crystal  case  theory  remark  amount fraction at the temperature at which the equilibrium vapour pressure is 1 Torr
gaseous Al2(C7H17N2O)2(Me)4 in the saturated vapor over solid Al2(C7H17N2O)2(Me)4 (C7H17N2O has SMILES CN(C)CC([O-])CN(C)C)  molecular crystal, space group P-1, 1 formula unit per primitive cell, hypothetical packing copied from the In analogue, an ordered model of a disordered crystal  r2SCAN-D4//rev-vdW-DF2  the same calculation in rev-vdW-DF2 missed its lab check on differences between like compounds; melting and decomposition are ignored; this method overstates metal-organics' vapor pressures, on average over tenfold  1
gaseous PtCCl2O in the saturated vapor over solid Pt2(CO)2Cl4  P42/m phase, molecular solid, 2 formula units in each primitive cell  PBE0-D4//rev-vdW-DF2  the same calculation in rev-vdW-DF2 missed its lab check on differences between like compounds; melting and decomposition are ignored; this method overstates metal-organics' vapor pressures, on average over tenfold  1.5e-16
gaseous CdC14H28N2S4 in the saturated vapor over solid Cd2(C7H14NS2)4 (C7H14NS2 has SMILES CC(C)N(C(=S)[S-])C(C)C)  P21/c phase, molecular solid, 2 formula units in each primitive cell  rev-vdW-DF2  this method missed its lab check on differences between like compounds; melting and decomposition are ignored; this method overstates metal-organics' vapor pressures, on average over tenfold; this functional's sublimation energies depend on the pseudopotentials  1
gaseous Mo2Cl10 in the saturated vapor over solid Mo2Cl10  P21/c phase, molecular solid, 4 formula units in each primitive cell  r2SCAN+rVV10//rev-vdW-DF2  the same calculation in rev-vdW-DF2 missed its lab check on differences between like compounds; melting and decomposition are ignored; the crystal's vibrations may need more k-points; the crystal's electronic state is unsure  7.6e-05
gaseous AlC7H16N in the saturated vapor over solid Al2(C5H10N)2(Me)4 (C5H10N has SMILES [NH-]C1CCCC1)  molecular crystal, P41212, Z = 4 (primitive cell)  r2SCAN+rVV10//rev-vdW-DF2  the same calculation in rev-vdW-DF2 missed its lab check on differences between like compounds; melting and decomposition are ignored  1e-08